With r2SCAN meta-GGA, we obtain for orthorhombic ZrWSi (space group #62) a volumetric mass density of 9.97 g/cm^3, a formation energy ΔEcp relative to the most competing phases of -26 meV atom⁻¹, a cohesive energy of 6.79 eV atom⁻¹ and a DOS at EF of 0.36 per eV per atom.